At the transition-state theory on PBEsol with r2SCAN+rVV10's prefactor level, a single Rh adatom on monolayer MoS2 (remark: the same calculation in r2SCAN+rVV10 missed its lab check on barriers) shows a k_hop per path along the easiest direction (T = 25 °C) of 0.012 s⁻¹, a k_hop per path along the easiest direction (T = 100 °C) of 10 s⁻¹, a k_hop per path along the easiest direction (T = 250 °C) of 24000 s⁻¹ and a k_hop per path along the easiest direction (T = 400 °C) of 1.7e+06 s⁻¹.
According to GGA-PBEsol, the Al-terminated θ-CuAl2(110) / L12 Al3Sc(111) junction (listed from the bottom up, matched at 4:3 surface cells, strained by up to 2.1%, close-packed rows parallel) (remark: the same calculation in r2SCAN missed its lab check; an idealized interface) has an adhesion energy of Al3Sc on CuAl2 of 2.08 J m⁻².
According to r2SCAN+rVV10, the band of the O-H stretch of OH bonded to two Zr (the higher in wavenumber of 2 such; one mode per cell) at the reacting site after the step O-H* + HfCl4 → O-HfCl3* + HCl on hydroxylated monoclinic ZrO2(-111), with 4.5 bridging OH per nm² (1.3 nm² cell) (remark: such values missed their lab check in r2SCAN+rVV10; the product may have lower forms) has a harmonic vibrational wavenumber ν̃ of 3769 1/cm, a band position with Morse anharmonic correction of 3581 1/cm and an ω_harm (D in place of H) of 2743 1/cm.
At the r2SCAN+rVV10//rev-vdW-DF2 level, the step in which adsorbed IrF6 and adsorbed AlH3 react to give adsorbed IrF5 and adsorbed AlH3F on Al/Ir-terminated IrAl(110) (remark: this method puts whole depositions too far uphill; the surface itself rearranges; a bond is so stretched that an adsorbate may be little more than its pieces) shows a reaction energy relative to isolated adsorbed species, without coadsorbate interactions of -3.18 eV.
At the PBEsol ΔSCF on r2SCAN+rVV10 geometries level, an O atom (in C4CoO4; bonded to C, and to Si of the surface) of reacted Co2(CO)8 (split into 2 × C4CoO4 (on Co and Si)) on clean Si-Co-Si trilayer-terminated CoSi2(111) (adsorbed at a surface density of 0.91 × 10¹⁴ per cm²) (remark: its lab check passed, but had no case like this; other products may be lower) shows an O 1s binding energy (referenced to the Fermi level, calibrated to one measured line) of 532.30 eV.
According to a collision-limit estimate on ωB97M(2)//PBE0-D3(BJ), the gas-phase reaction [YH3]2 → 2 YH3 (remark: not checked against measurements) has a log10 of the upper limit to the high-pressure-limit rate constant (s⁻¹) at 200 °C of -11.6, a log10 of the upper limit to the high-pressure-limit rate constant (s⁻¹) at 300 °C of -6.2 and a log10 of the upper limit to the high-pressure-limit rate constant (s⁻¹) at 400 °C of -2.4.
At the HSE06+rVV10 on r2SCAN+rVV10 geometries level, Co on free-standing pristine 1L 1H-WSe2 under +6% biaxial strain (tensile) (remark: not checked against measurements; may not be converged; assumes that the spin changes freely) shows a penetration barrier through the sheet from the most stable site of 1.33 eV.
According to r2SCAN meta-GGA, an O atom (bonded to 1 In, 1 Ga and 1 Zn; 3.97 Å from the defect) at an O vacancy (charge +2; the missing O was bonded to 1 In, 1 Ga and 1 Zn; nearest metals Zn at 1.7 Å, In at 2.1 Å, Ga at 2.9 Å, Zn at 3.2 Å and Zn at 3.5 Å) in a-InGaZnO4 obtained at a quenching rate of 270 K ps⁻¹ (remark: not checked against measurements; a learned potential made the glass; includes a lasting rearrangement of the glass; without the cell's charged background, about 0.2 eV higher per unit of positive charge; with the core hole its sign may differ) has an O 1s BE shift (initial state only) vs. mean O BE of the defect-free film of 0.66 eV and an initial-state chemical shift of the O 1s XPS binding energy from the same atom's defect-free value of 0.14 eV.
At the rev-vdW-DF2//r2SCAN+rVV10 level, the reaction O-H* + hexyne → O-(hexyne·H)* (hexyne = 3-hexyne) on methyl-functionalized amorphous SiO2 (model of SiOCH) with 2.8 Si-CH3/nm² and 1.4 OH/nm² (simulation cell cross-section 1.45 nm²) (remark: r2SCAN+rVV10 missed its lab check on barriers; one patch of a glass that a learned potential made; the slab may have a lower form) shows a barrier height measured from the adsorbed state of 1.90 eV and an ETS relative to the separated reactants of 1.18 eV.
According to rev-vdW-DF2, solid CH8BN (SMILES [BH3-][NH2+]C) (molecular crystal, space group Pnma, 4 formula units per primitive cell) has an average B-N bond distance of 1.596 Å, a closest approach of boron and hydrogen atoms in different molecules of 2.51 Å, a minimum intermolecular H–H distance of 1.87 Å and a closest approach of nitrogen and boron atoms in different molecules of 3.42 Å.
According to PBE0-D3(BJ)//ωB97X-D3(BJ), gaseous SiMeF3 (name: trifluoro(methyl)silane) (remark: not checked against measurements) has a vertical ionisation energy (VIE) of 12.90 eV and an adiabatic IE of 11.58 eV.
At the r2SCAN meta-GGA level, an interstitial H atom near the interface of a SiO2 layer on Si(110) (0.0 Å from interface 2 into the Si, q = +1: bonded to 1 O, q = -1: bonded to 1 Si) (remark: one site in one model; a metastable level in HSE06; the same calculation in HSE06 missed its lab check) shows a trap energy ET − EV for the 0/-1 transition, referenced to the Si valence band of 0.35 eV.